| compound | case | method | remark | result |
|---|---|---|---|---|
| the reaction BHF2* → BF2* + H* on Rh(100) | - | harmonic transition-state theory on rev-vdW-DF2 | this method missed its lab check on barriers; no saddle was found on the path | log10 k_fwd (s⁻¹) at 200 °C 13.0; log10 k_fwd (s⁻¹) at 300 °C 13.1; log10 k_fwd (s⁻¹) at 400 °C 13.1; log10(k_rev/s⁻¹) at 300 °C, per site at unit coverages 3.8; base-10 logarithm of the reactive sticking coefficient at 300 °C -0.8 |
| reaction TiCpCl3* → Ti(cyclo[CCHCHCHCH])Cl3* + H* on Si-terminated C49-TiSi2(021) (axes a < c < b) | - | harmonic transition-state theory on rev-vdW-DF2 | this method missed its lab check on barriers; an adsorbed state has a lower form, perhaps behind a barrier; further bonds break past the saddle | log10 k_fwd (s⁻¹) at 200 °C 4.1; log10 k_fwd (s⁻¹) at 300 °C 5.5; log10 k_fwd (s⁻¹) at 400 °C 6.4 |
| the reaction TiF* + H* → Ti* + HF* on Si/Ti-terminated Ti5Si3(0001) | - | harmonic transition-state theory on rev-vdW-DF2 | this method missed its lab check on barriers; the program warned about an electronic state | log10 of the forward rate constant in site⁻¹ s⁻¹ at 200 °C and unit coverages -19.5; log10 of the forward rate constant in site⁻¹ s⁻¹ at 300 °C and unit coverages -13.6; log10 of the forward rate constant in site⁻¹ s⁻¹ at 400 °C and unit coverages -9.5; log10(k_rev/s⁻¹) at 300 °C, per site at unit coverages 13.1 |
| reaction MoCp2Cl2* → Mo(cyclo[CCHCHCHCH])CpCl2* + H* on Mo(110) precovered with 14.3 Zn per nm² | periodic surface cell of 1.75 square nanometres | harmonic transition-state theory on RPBE//rev-vdW-DF2 | the barrier may be too high, as the path starts above the reactants' lowest state; may be too fast, as any rise to the separated fragments isn't counted | log10 k_fwd (s⁻¹) at 200 °C -2.9; log10 k_fwd (s⁻¹) at 300 °C -0.2; log10 k_fwd (s⁻¹) at 400 °C 1.7; base-10 logarithm of the reactive sticking coefficient at 300 °C -17.6 |
| detachment of the CCHCHCHCH ring from Ir(cyclo[CCHCHCHCH])(CH2CHCHCH2)* on Ir(111), with the ring and Ir(CH2CHCHCH2) both remaining adsorbed | - | harmonic transition-state theory on rev-vdW-DF2 | this method missed its lab check on barriers; an adsorbate's ring lies on the surface, and has nearly left its metal; the saddle has no imaginary mode on a rigid slab | log10 k_fwd (s⁻¹) at 200 °C 1.1; log10 k_fwd (s⁻¹) at 300 °C 3.3; log10 k_fwd (s⁻¹) at 400 °C 4.8 |
| RhCl(CO)2* → RhCl(CO)* + CO* step on MnP-type RhSi(011) (setting b < a < c) with Si termination and 12.6 Si atoms nm⁻² of precoverage | periodic surface cell of 1.58 square nanometres | harmonic transition-state theory on RPBE//rev-vdW-DF2 | the surface itself rearranges; an adsorbed state may be short-lived; it may split as it lands; the search may have missed a lower arrangement of the layer; only an estimate, as no saddle converged; may be too fast, as any rise to the separated fragments isn't counted | log10 k_fwd (s⁻¹) at 200 °C 3.8; log10 k_fwd (s⁻¹) at 300 °C 5.6; log10 k_fwd (s⁻¹) at 400 °C 6.8 |
| reaction Ta(NH2)(Cp)* + H* → Ta(NH2)* + CpH* on N-terminated ε-TaN(10-11) | - | harmonic transition-state theory on rev-vdW-DF2 | this method missed its lab check on barriers; the surface itself rearranges; a much lower path may exist; the path's real top is probably higher; only an estimate, as no saddle converged | log10 of the forward rate constant in site⁻¹ s⁻¹ at 200 °C and unit coverages -22.8; log10 of the forward rate constant in site⁻¹ s⁻¹ at 300 °C and unit coverages -16.5; log10 of the forward rate constant in site⁻¹ s⁻¹ at 400 °C and unit coverages -12.0; log10(k_rev/s⁻¹) at 300 °C, per site at unit coverages -3.0 |
| the reaction CH3O* → HCHO* + H* on Hf/N-terminated HfN(100) | - | harmonic transition-state theory on RPBE//rev-vdW-DF2 | - | log10 k_fwd (s⁻¹) at 200 °C -2.6; log10 k_fwd (s⁻¹) at 300 °C -0.1; log10 k_fwd (s⁻¹) at 400 °C 1.7; log10(k_rev/s⁻¹) at 300 °C, per site at unit coverages 3.5 |
| reaction ScCp2Cl* → ScCpCl* + (Cp)* on Al/Sc-terminated Al3Sc(111) precovered with 5.4 C2H5 per nm² | periodic surface cell of 2.03 square nanometres | harmonic transition-state theory on optB88-vdW//rev-vdW-DF2 | the same calculation in rev-vdW-DF2 missed its lab check on clean surfaces' barriers; the layer rearranges into a higher form than its reference, and a lower one may exist; may be too fast, as any rise to the separated fragments isn't counted; DFT didn't follow the whole path | log10 k_fwd (s⁻¹) at 200 °C -16.1; log10 k_fwd (s⁻¹) at 300 °C -11.1; log10 k_fwd (s⁻¹) at 400 °C -7.5; log10 of the probability of reaction per impinging gas molecule at 300 °C, provided the layer does not block it -21.3 |
| the reaction SiH3Cl* → SiH2Cl* + H* on Si-terminated IrSi(011) (axes b < a < c) precovered with 5.1 F per nm² | 1.57 nm² cell | harmonic transition-state theory on r²SCAN+rVV10//rev-vdW-DF2 | the same calculation in rev-vdW-DF2 missed its lab check on clean surfaces' barriers; it may split as it lands | log10 k_fwd (s⁻¹) at 200 °C 11.7; log10 k_fwd (s⁻¹) at 300 °C 11.7; log10 k_fwd (s⁻¹) at 400 °C 11.8 |
| HI* dissociation into H* and I* on CH3-covered Ru(0001) (CH3 coverage 6.9 nm⁻²) | periodic surface cell of 1.02 square nanometres | harmonic transition-state theory on RPBE//rev-vdW-DF2 | the saddle has no imaginary mode on a rigid slab; the saddle is mainly another motion than the bond's breaking | log10 k_fwd (s⁻¹) at 200 °C 3.6; log10 k_fwd (s⁻¹) at 300 °C 4.9; log10 k_fwd (s⁻¹) at 400 °C 5.9; log10(k_rev/s⁻¹) at 300 °C, per site at unit coverages -6.5 |
| loss of one H from BH2OC(CH3)(CHC(CH3)(O))* to form BHOC(CH3)(CHC(CH3)(O))* and H* on cobalt (0001) | - | harmonic transition-state theory on optB88-vdW//rev-vdW-DF2 | the same calculation in rev-vdW-DF2 missed its lab check on barriers; a lower, chelated state may have been missed | log10 k_fwd (s⁻¹) at 200 °C 12.1; log10 k_fwd (s⁻¹) at 300 °C 12.4; log10 k_fwd (s⁻¹) at 400 °C 12.6 |
| reaction Ru(C6H6)(chd)* → Ru(chd)* + C6H6* on Al-terminated RuAl(100) precovered with 22.3 Ru per nm² | 1.61 nm² cell, chd: 1,3-cyclohexadiene | harmonic transition-state theory on optB88-vdW//rev-vdW-DF2 | the same calculation in rev-vdW-DF2 missed its lab check on clean surfaces' barriers; the surface itself rearranges; an adsorbate's ring lies on the surface, and has nearly left its metal; it may split as it lands; the saddle has no imaginary mode on a rigid slab; the program warned about an electronic state; the search may have missed a lower arrangement of the layer; an earlier saddle may be higher; may be too fast, as any rise to the separated fragments isn't counted | log10 k_fwd (s⁻¹) at 200 °C 11.6; log10 k_fwd (s⁻¹) at 300 °C 11.8; log10 k_fwd (s⁻¹) at 400 °C 11.9 |
| reaction Mo(C6H6)* → Mo(cyclo[CCHCHCHCHCH])* + H* on Si-terminated Mo3Si(110) precovered with 17.7 Si per nm² | periodic surface cell of 1.35 square nanometres | harmonic transition-state theory on rev-vdW-DF2 | this method missed its lab check on clean surfaces' barriers; the barrier may be far too high, as the path may not begin at the reactant's lowest pose; the surface itself rearranges; the search may have missed a lower arrangement of the layer; the barrier may be too low, as DFT didn't follow the whole path | log10 k_fwd (s⁻¹) at 200 °C -3.6; log10 k_fwd (s⁻¹) at 300 °C -0.5; log10 k_fwd (s⁻¹) at 400 °C 1.7 |
| AlHI* → AlI* + H* step on the (001) face of Al/Cu-terminated η2-CuAl, indexed with b < c < a | - | harmonic transition-state theory on optB88-vdW//rev-vdW-DF2 | the same calculation in rev-vdW-DF2 missed its lab check on barriers | log10 k_fwd (s⁻¹) at 200 °C 6.3; log10 k_fwd (s⁻¹) at 300 °C 7.5; log10 k_fwd (s⁻¹) at 400 °C 8.5; log10(k_rev/s⁻¹) at 300 °C, per site at unit coverages 7.8 |
| formation of SiH2CH3* and H* from SiH3CH3* on the Co/Si-terminated CoSi(100) slab with CO preadsorbed at a surface density of 3.4 nm⁻² | periodic surface cell of 1.17 square nanometres | harmonic transition-state theory on optB88-vdW//rev-vdW-DF2 | the same calculation in rev-vdW-DF2 missed its lab check on clean surfaces' barriers | log10 k_fwd (s⁻¹) at 200 °C 11.1; log10 k_fwd (s⁻¹) at 300 °C 11.5; log10 k_fwd (s⁻¹) at 400 °C 11.8; log10(k_rev/s⁻¹) at 300 °C, per site at unit coverages 10.2; log10 of the probability of reaction per impinging gas molecule at 300 °C, provided the layer does not block it 0.0 |
| the reaction ZrF4* + SiH3* → ZrF3* + SiH3F* on Si-terminated ZrSi2(021) (axes c < a < b) | - | harmonic transition-state theory on rev-vdW-DF2 | this method missed its lab check on barriers; the saddle is only one stage's, and another may be higher; DFT didn't follow the whole path | log10 of the forward rate constant in site⁻¹ s⁻¹ at 200 °C and unit coverages -1.1; log10 of the forward rate constant in site⁻¹ s⁻¹ at 300 °C and unit coverages 1.4; log10 of the forward rate constant in site⁻¹ s⁻¹ at 400 °C and unit coverages 3.2; log10(k_rev/s⁻¹) at 300 °C, per site at unit coverages 7.9 |
| SiBrCl3(ads) → SiCl3(ads) + Br(ads) on HfSi(210) (Si termination, b < c < a setting) | - | harmonic transition-state theory on rev-vdW-DF2 | this method missed its lab check on barriers; the path may rise further; only an estimate, as no saddle converged | log10 k_fwd (s⁻¹) at 200 °C 11.2; log10 k_fwd (s⁻¹) at 300 °C 11.4; log10 k_fwd (s⁻¹) at 400 °C 11.6; log10(k_rev/s⁻¹) at 300 °C, per site at unit coverages -8.5; base-10 logarithm of the reactive sticking coefficient at 300 °C 0.0 |
| elementary step *CO2 → *CO + *O over Sc/Si-terminated ScSi(010) (lattice parameters ordered c < a < b) | - | harmonic transition-state theory on rev-vdW-DF2 | this method missed its lab check on barriers; the saddle has no imaginary mode on a rigid slab | log10 k_fwd (s⁻¹) at 200 °C 4.4; log10 k_fwd (s⁻¹) at 300 °C 5.9; log10 k_fwd (s⁻¹) at 400 °C 7.0; log10(k_rev/s⁻¹) at 300 °C, per site at unit coverages 3.6; base-10 logarithm of the reactive sticking coefficient at 300 °C 0.0 |
| the reaction MoCl5* → MoCl4* + Cl* on Si-terminated tetragonal MoSi2(112) precovered with 5.6 I per nm² | 1.24 nm² cell | harmonic transition-state theory on RPBE//rev-vdW-DF2 | the surface itself rearranges; the layer rearranges into a higher form than its reference, and a lower one may exist; the search may have missed a lower arrangement of the layer; the reactant is unbound in this method, so this means little | log10 k_fwd (s⁻¹) at 200 °C -1.3; log10 k_fwd (s⁻¹) at 300 °C 1.0; log10 k_fwd (s⁻¹) at 400 °C 2.6 |
| HI* → H* + I* on Si-terminated NbSi2(10-12) with 5.2 I/nm² preadsorbed | periodic surface cell of 1.53 square nanometres | harmonic transition-state theory on RPBE//rev-vdW-DF2 | the surface itself rearranges; the saddle is mainly another motion than the bond's breaking | log10 k_fwd (s⁻¹) at 200 °C 10.1; log10 k_fwd (s⁻¹) at 300 °C 10.5; log10 k_fwd (s⁻¹) at 400 °C 10.8; log10(k_rev/s⁻¹) at 300 °C, per site at unit coverages 1.7 |
| elementary step SiH3CH3* → SiH2CH3* + H* on RuSi(110) (CsCl structure, Ru/Si termination) precovered with 14.4 Si nm⁻² | periodic surface cell of 0.97 square nanometres | harmonic transition-state theory on r²SCAN+rVV10//rev-vdW-DF2 | the same calculation in rev-vdW-DF2 missed its lab check on clean surfaces' barriers | log10 k_fwd (s⁻¹) at 200 °C 3.8; log10 k_fwd (s⁻¹) at 300 °C 5.1; log10 k_fwd (s⁻¹) at 400 °C 6.0; base-10 logarithm of the reactive sticking coefficient at 300 °C -7.3 |
| surface reaction SiH3Cl* → SiH3* + Cl* over Si-terminated CoSi2(111) with a preadsorbed ethylcyclopentadienyl density of 3.4 per nm² | periodic surface cell of 1.49 square nanometres | harmonic transition-state theory on rev-vdW-DF2 | this method missed its lab check on clean surfaces' barriers; the layer has a lower arrangement that the search missed; no saddle, and the path may rise further | log10 k_fwd (s⁻¹) at 200 °C -9.8; log10 k_fwd (s⁻¹) at 300 °C -5.8; log10 k_fwd (s⁻¹) at 400 °C -3.0; log10 of the probability of reaction per impinging gas molecule at 300 °C, provided the layer does not block it -18.7 |
| the reaction SiH2* → SiH* + H* on Pt(111) | - | harmonic transition-state theory on rev-vdW-DF2 | this method missed its lab check on barriers; the saddle is mainly another motion than the bond's breaking | log10 k_fwd (s⁻¹) at 200 °C 12.5; log10 k_fwd (s⁻¹) at 300 °C 12.5; log10 k_fwd (s⁻¹) at 400 °C 12.5; log10(k_rev/s⁻¹) at 300 °C, per site at unit coverages 4.8 |
| Al(acac)(CH3)2* = Al(CH3)2* + acac* over Ni(111) | acac: acetylacetonate | harmonic transition-state theory on r²SCAN+rVV10//rev-vdW-DF2 | the same calculation in rev-vdW-DF2 missed its lab check on barriers; a pose with a barely broken bond is lower; DFT didn't follow the whole path | log10 k_fwd (s⁻¹) at 200 °C 5.4; log10 k_fwd (s⁻¹) at 300 °C 6.8; log10 k_fwd (s⁻¹) at 400 °C 7.8 |
| the reaction AlCpCl2* → AlCl2* + (Cp)* on Al-terminated D023-ZrAl3(110) | - | harmonic transition-state theory on optB88-vdW//rev-vdW-DF2 | the same calculation in rev-vdW-DF2 missed its lab check on barriers | log10 k_fwd (s⁻¹) at 200 °C 9.5; log10 k_fwd (s⁻¹) at 300 °C 10.1; log10 k_fwd (s⁻¹) at 400 °C 10.5; log10(k_rev/s⁻¹) at 300 °C, per site at unit coverages 10.4; base-10 logarithm of the reactive sticking coefficient at 300 °C 0.0 |
| reaction Al(C2H5)2(Cp)* → Al(C2H5)(Cp)* + C2H5* on Al-terminated θ-CuAl2(001) | - | harmonic transition-state theory on optB88-vdW//rev-vdW-DF2 | the same calculation in rev-vdW-DF2 missed its lab check on barriers; an adsorbate's ring lies on the surface, and has nearly left its metal | log10 k_fwd (s⁻¹) at 200 °C 11.1; log10 k_fwd (s⁻¹) at 300 °C 11.4; log10 k_fwd (s⁻¹) at 400 °C 11.7 |
| reaction Ti(N(CH3)2)2Cl2* → Ti(N(CH3)2)Cl2* + N(CH3)2* on Al-terminated γ-TiAl(110) precovered with 7.3 Cl per nm² | periodic surface cell of 1.37 square nanometres | harmonic transition-state theory on RPBE//rev-vdW-DF2 | the surface itself rearranges; the layer rearranges into a lower form than its reference; the layer has a lower arrangement that the search missed; counts from the reactant's rearranged layer; the top may be too high, as its layer is in a higher form than the reactant's; the search may have missed a lower arrangement of the layer; may include a further rebuilding of the surface; the layer is metastable; may be too fast, as any rise to the separated fragments isn't counted; the reactant is unbound in this method, so this means little | log10 k_fwd (s⁻¹) at 200 °C -20.8; log10 k_fwd (s⁻¹) at 300 °C -15.6; log10 k_fwd (s⁻¹) at 400 °C -11.9 |
| dissociation of adsorbed CH3CCCCH2 into adsorbed CH3CC and CH2C on mixed Al/Rh-terminated RhAl(110) precovered with 15.8 aluminum atoms per nm² | periodic surface cell of 1.01 square nanometres | harmonic transition-state theory on optB88-vdW//rev-vdW-DF2 | the same calculation in rev-vdW-DF2 missed its lab check on clean surfaces' barriers; the surface itself rearranges; only an estimate, as no saddle converged | log10 k_fwd (s⁻¹) at 200 °C -0.4; log10 k_fwd (s⁻¹) at 300 °C 1.9; log10 k_fwd (s⁻¹) at 400 °C 3.6; log10(k_rev/s⁻¹) at 300 °C, per site at unit coverages 1.6 |
| SiBr2I2* → SiBrI2* + Br* on the Si-terminated Mo5Si3(110) surface | - | harmonic transition-state theory on r²SCAN+rVV10//rev-vdW-DF2 | the same calculation in rev-vdW-DF2 missed its lab check on barriers; a much lower path may exist; DFT didn't follow the whole path | log10 k_fwd (s⁻¹) at 200 °C -5.5; log10 k_fwd (s⁻¹) at 300 °C -2.3; log10 k_fwd (s⁻¹) at 400 °C 0.0; log10(k_rev/s⁻¹) at 300 °C, per site at unit coverages -5.4; base-10 logarithm of the reactive sticking coefficient at 300 °C -0.1 |
| surface Al(CH3)3 splitting into Al(CH3)2 and CH3, all adsorbed, on Al/Ir-terminated IrAl(110) precovered with 2.9 PF3 per nm² | periodic surface cell of 1.02 square nanometres | harmonic transition-state theory on r²SCAN+rVV10//rev-vdW-DF2 | the same calculation in rev-vdW-DF2 missed its lab check on clean surfaces' barriers; a bond is so stretched that an adsorbate may be little more than its pieces; an adsorbed state may be short-lived; no saddle, as the path falls straight to the products | log10 k_fwd (s⁻¹) at 200 °C 13.0; log10 k_fwd (s⁻¹) at 300 °C 13.1; log10 k_fwd (s⁻¹) at 400 °C 13.1 |